Simulation summary

Na2BaBi3TcO13 (space group R3) by vdW-DF-cx → computed E$_{gap}$ 0.9 eV
Cu8Mo3O16(SO4) (space group Pm) by HSE06 → ρ 4.45 g/cm^3, signed distance to the hull of all other phases (positive above) 26 meV/atom
Ca$_{2}$Y$_{2}$CuAu$_{3}$Si$_{4}$ (space group P$\bar{3}$m1), (10$\bar{1}$1) slab by r²SCAN → surface energy per unit area 1.1 J/m^2
SrY$_{2}$Sc$_{2}$Si$_{2}$S (space group P4/nmm) by r²SCAN → modulus of elasticity in shear 47 GPa, E 115 GPa
ZrSn$_{2}$Se$_{4}$ (space group Pnma) by rev-vdW-DF2 → formation energy -0.8 eV per atom
KU$_{2}$Pt$_{4}$ (space group Immm) by r²SCAN → formation energy -0.6 eV per atom
half-Heusler YPdSb by r²SCAN+rVV10 → modulus of elasticity in shear 49 GPa, E 127 GPa
NaLiCuPO$_{4}$ (space group P3$_{2}$) by HSE06 → computed direct gap E$_{g}$^dir 4.49 eV, ρ 3.18 g/cm^3, signed distance to the hull of all other phases (positive above) 68 meV/atom